DFT results

PBE+D3(BJ) run on BaLa₂Cl₈(100) surface [C2/m], 4.2-Å-thick slab (remark: doubtful: it includes the strain energy of another functional's geometry) finished: surface formation energy = 0.4 J/m²
r2SCAN run on In₂GaP₃(100) surface [I4̄m2], 4.0-Å-thick slab (remark: doubtful: it includes the strain energy of another functional's geometry) finished: surface formation energy = 0.6 J/m²
PET-OMat-S (machine-learned potential) run on Pb₂SSe(112̄0) surface [R3̄m], 6.5-Å-thick slab finished: surface formation energy = 0.5 J/m²
PBE+rVV10L run on WC-type NbN [P-6m2], (11-20) surface, 8.8 Å film (remark: doubtful: it includes the strain energy of another functional's geometry) finished: surface formation energy = 3.3 J/m²
revPBE run on MnP-type IrSi [Pnma], (001) surface, 6.3 Å film (remark: doubtful: it includes the strain energy of another functional's geometry) finished: surface formation energy = 2.1 J/m²
PET-OMAD-S+D3(BJ) (machine-learned potential) run on GaAlO₃(0001) surface [R3̄], 4.4-Å-thick slab finished: surface formation energy = 1.6 J/m²
PET-OMat-S (machine-learned potential) run on B20 CoSi [P213], (001) surface, 13.3 Å film finished: surface formation energy = 1.9 J/m²
r2SCAN run on PbSnSSe(112̄0) surface [R3m], 6.4-Å-thick slab (remark: doubtful: it includes the strain energy of another functional's geometry) finished: surface formation energy = 0.4 J/m²
MACE-MPA-0 (machine-learned potential) run on marcasite FeTe2 [Pnnm], (010) surface, 9.4 Å film finished: surface formation energy = 0.5 J/m²
PET-MAD-S 1.6 (machine-learned potential) run on NbTaSi₂(010) surface [Amm2], 9.8-Å-thick slab finished: surface formation energy = 2.3 J/m²
r2SCAN run on NbC [P63/mmc], (10-10) surface, 10.8 Å film finished: surface formation energy = 2.6 J/m² [measured: NbC (Fm-3m): mean surface energy = 2.35 J/m²]
PBE run on Pb₅Se₄Te(110) surface [C2/m], 8.2-Å-thick slab (remark: doubtful: it includes the strain energy of another functional's geometry) finished: surface formation energy = 0.3 J/m²
PET-MAD-S 1.6 (machine-learned potential) run on zinc-blende TaC(110) surface, 11.9-Å-thick slab finished: surface formation energy = 2.5 J/m² [measured: TaC (phase not stated): mean surface energy = 1.29 J/m² (1373 K)]
LDA (VWN) run on Ti₂Ag(001) surface [I4/mmm], 5.9-Å-thick slab (remark: doubtful: it includes the strain energy of another functional's geometry) finished: surface formation energy = 3.0 J/m²
PW91 run on RhSi [P21/c], (010) surface, 9.2 Å film (remark: doubtful: it includes the strain energy of another functional's geometry) finished: surface formation energy = 1.7 J/m²
SevenNet-0 (machine-learned potential) run on CdZnO₂(112̄0) surface [R3m], 6.7-Å-thick slab finished: surface formation energy = 0.6 J/m²